DFT results

formula & system & theory & remark & result \\
\hline
W(110) (clean surface) & reaction Mo(C6H6)2 → C12H11Mo* + H* (by C-H scission) at a full inhibitor layer of acetylacetone (enol) (bound by Hacac → C5H7O2* + ½ H2; 2.7 per nm²), in-plane cell area 1.48 nm², pressure of the gas 10 Pa & transition-state theory on r2SCAN+rVV10 & not checked against measurements; from a constrained structure, not a true saddle; the top may be a constrained point on the way into the layer; with estimated vibrations & log10 of the prefactor of the reaction from the adsorbed state in s⁻¹ (250 °C) 11.0; log10 of the rate constant of the reaction from the adsorbed state in s⁻¹ (250 °C) -18.3 \\
Mo(110) (clean surface) & reaction Mo(NtBu)2(NMe2)2 → Mo(NtBu)2(NMe2)* + NMe2* (Mo(NtBu)2(NMe2)2 = bis(tert-butylimido)bis(dimethylamido)molybdenum) at a full inhibitor layer of trimethoxy(propyl)silane (bound by Si(nPr)(OMe)3 → SiC5H13O2* + CH2O* + ½ H2; 2.0 per nm²), less one molecule per cell,, in-plane cell area 1.54 nm², pressure of the gas 10 Pa & transition-state theory on r2SCAN+rVV10 & not checked against measurements; from a constrained structure, not a true saddle; the inhibitors move aside, over an unknown barrier; the top may be a constrained point on the way into the layer; with estimated vibrations & log10 of the prefactor of the reaction from the adsorbed state in s⁻¹ (250 °C) 9.9; log10 of the rate constant of the reaction from the adsorbed state in s⁻¹ (250 °C) -8.9 \\
Ru(0001) (clean surface) & reaction HfCp2Cl2 → C10H9Cl2Hf* + H* (by C-H scission; HfCp2Cl2 = dichlorobis(cyclopentadienyl)hafnium) at a full inhibitor layer of butanethiol (bound by BuSH → C4H9S* + ½ H2; 5.7 per nm²), in-plane cell area 1.57 nm², pressure of the gas 10 Pa & transition-state theory on r2SCAN+rVV10 & not checked against measurements; a surface atom is drawn up, over an unknown barrier; from a constrained structure, not a true saddle; the inhibitors move aside, over an unknown barrier; with estimated vibrations & log10 of the prefactor of the reaction from the adsorbed state in s⁻¹ (250 °C) 12.2; log10 of the rate constant of the reaction from the adsorbed state in s⁻¹ (250 °C) -52.8 \\
Cu(111) (clean surface) & reaction [C4H9S]* + HfI4 → I* + [C4H9S]HfI3 at a full inhibitor layer of butanethiol (bound by BuSH → C4H9S* + ½ H2; 6.1 per nm²), in-plane cell area 1.48 nm², pressure of the gas 10 Pa & transition-state theory on r2SCAN+rVV10 & not checked against measurements; a higher saddle may lie on the way; a surface atom is drawn up, over an unknown barrier; an inhibitor lifts off the surface, over an unknown barrier; from a constrained structure, not a true saddle; includes a rearrangement of the surface; the top may be a constrained point on the way into the layer; with estimated vibrations & log10 of the prefactor of the reaction from the adsorbed state in s⁻¹ (250 °C) 12.7; log10 of the rate constant of the reaction from the adsorbed state in s⁻¹ (250 °C) -14.4 \\
a-Si3N4 with an areal density of 4.3 per nm² for NH2 and 4.3 per nm² for NH & reaction N-H* + MoO2Cl2 → N-MoO2Cl* + HCl at a full inhibitor layer of benzotriazole (bound by benzotriazole + NH2* → C6H4N3* + NH3; 3.4 per nm²), in-plane cell area 1.16 nm², pressure of the gas 10 Pa & transition-state theory on r2SCAN+rVV10 & not checked against measurements; a higher saddle may lie on the way; an unconfirmed saddle; its edge-sharing tetrahedra may be unusually reactive; one patch of a glass that a learned potential made; the slab has a lower form; with estimated vibrations & log10 of the prefactor of the reaction from the adsorbed state in s⁻¹ (400 °C) 13.2; log10 of the rate constant of the reaction from the adsorbed state in s⁻¹ (400 °C) -0.1 \\
amorphous HfO2 with 6.7×10¹⁴ OH/cm² & reaction O-H* + Hf(MeCp)2Me2 → O-Hf(MeCp)Me2* + MeCpH (Hf(MeCp)2Me2 = dimethylbis(methylcyclopentadienyl)hafnium) at a full inhibitor layer of aniline (bound by aniline + OH* → C6H6N* + H2O; 4.2 per nm²), in-plane cell area 1.19 nm², pressure of the gas 10 Pa & transition-state theory on r2SCAN+rVV10 & not checked against measurements; crowded by its periodic images; from a constrained structure, not a true saddle; one patch of a glass that a learned potential made; with estimated vibrations & log10 of the prefactor of the reaction from the adsorbed state in s⁻¹ (250 °C) 11.9; log10 of the rate constant of the reaction from the adsorbed state in s⁻¹ (250 °C) -50.9 \\
m-ZrO2(-111) hydroxylated with 4.5 bridging OH nm⁻² & reaction O-H* + MoO2Cl2 → O-MoO2Cl* + HCl at a full inhibitor layer of butanal (bound by butanal + H* → C4H9O*; 3.0 per nm²), in-plane cell area 1.33 nm², pressure of the gas 10 Pa & transition-state theory on r2SCAN+rVV10 & not checked against measurements; a lower path may exist; from a constrained structure, not a true saddle; the top may be a constrained point on the way into the layer; with estimated vibrations & log10 of the prefactor of the reaction from the adsorbed state in s⁻¹ (400 °C) 13.6; log10 of the rate constant of the reaction from the adsorbed state in s⁻¹ (400 °C) 5.7 \\
amorphous SiO2 with 4.1×10¹⁴ OH/cm² & reaction O-[C5H13O2Si]* + MoF6 → O-MoF5* + [C5H13O2Si]F at a full inhibitor layer of trimethoxy(propyl)silane (bound by Si(nPr)(OMe)3 + H* → SiC5H13O2* + CH4O; 2.8 per nm²), less one molecule per cell,, in-plane cell area 1.45 nm², pressure of the gas 10 Pa & transition-state theory on r2SCAN+rVV10 & not checked against measurements; from a constrained structure, not a true saddle; one patch of a glass that a learned potential made; the slab has a lower form; with estimated vibrations & log10 of the prefactor of the reaction from the adsorbed state in s⁻¹ (400 °C) 11.1; log10 of the rate constant of the reaction from the adsorbed state in s⁻¹ (400 °C) -1.2 \\
native oxide of molybdenum, modeled as amorphous MoO3 with 4.1 OH per nm² & reaction butanal → C4H7O* + H* (as an enolate), in-plane cell area 1.46 nm², pressure of the gas 10 Pa & transition-state theory on r2SCAN+rVV10 & this method missed its lab check on sticking probabilities; one patch of a glass that a learned potential made; with estimated vibrations & log10 of the prefactor of the reaction from the adsorbed state in s⁻¹ (250 °C) 11.8; log10 of the rate constant of the reaction from the adsorbed state in s⁻¹ (250 °C) -1.8 \\
amorphous Al2O3 with 7.2×10¹⁴ OH/cm² & reaction Mo(CO)6 → Mo(CO)5* + CO at a full inhibitor layer of 1-octanethiol (bound by OctSH + OH* → C8H17S* + H2O; 4.5 per nm²), in-plane cell area 1.11 nm², pressure of the gas 10 Pa & transition-state theory on r2SCAN+rVV10 & not checked against measurements; from a constrained structure, not a true saddle; one patch of a glass that a learned potential made; the slab has a lower form; with estimated vibrations & log10 of the prefactor of the reaction from the adsorbed state in s⁻¹ (250 °C) 12.3; log10 of the rate constant of the reaction from the adsorbed state in s⁻¹ (250 °C) -29.5 \\
bare TiN(100) & reaction Mo(PhEt)2 → Mo(PhEt)* + PhEt* (Mo(PhEt)2 = bis(ethylbenzene)molybdenum) at a full inhibitor layer of 3-hexyne (bound by hexyne → C6H9* + ½ H2; 2.8 per nm²), less one molecule per cell,, 1.78 nm² cell, gas at 10 Pa & transition-state theory on r2SCAN+rVV10 & not checked against measurements; from a constrained structure, not a true saddle; the inhibitors move aside, over an unknown barrier; with estimated vibrations & log10 of the prefactor of the reaction from the adsorbed state in s⁻¹ (250 °C) 12.8; log10 of the rate constant of the reaction from the adsorbed state in s⁻¹ (250 °C) -3.2 \\
amorphous TiO2 with 4.1×10¹⁴ OH/cm² & reaction Ru(C6H6)(chd) → Ru(C6H6)* + chd (Ru(C6H6)(chd) = (benzene)(1,3-cyclohexadiene)ruthenium), in-plane cell area 1.46 nm², pressure of the gas 10 Pa & transition-state theory on r2SCAN+rVV10 & this method missed its lab check on sticking probabilities; a higher saddle may lie on the way; a lower path may exist; an upper limit; its electronic state is in doubt; one patch of a glass that a learned potential made; with estimated vibrations & log10 of the prefactor of the reaction from the adsorbed state in s⁻¹ (250 °C) 11.8; log10 of the rate constant of the reaction from the adsorbed state in s⁻¹ (250 °C) 1.3 \\
OH-terminated a-WO3 (4.1 OH/nm²) as a model for tungsten native oxide & reaction [C2H3O2]* + Ru(tmm)(CO)3 → [C2H3O2]Ru(tmm)(CO)2* + CO (Ru(tmm)(CO)3 = tricarbonyl(trimethylenemethane)ruthenium) at a full inhibitor layer of acetic acid (bound by AcOH + OH* → C2H3O2* + H2O; 3.4 per nm²), less one molecule per cell,, in-plane cell area 1.46 nm², pressure of the gas 10 Pa & transition-state theory on r2SCAN+rVV10 & not checked against measurements; an unconfirmed saddle; one patch of a glass that a learned potential made; with estimated vibrations & log10 of the prefactor of the reaction from the adsorbed state in s⁻¹ (250 °C) 13.0; log10 of the rate constant of the reaction from the adsorbed state in s⁻¹ (250 °C) -6.2 \\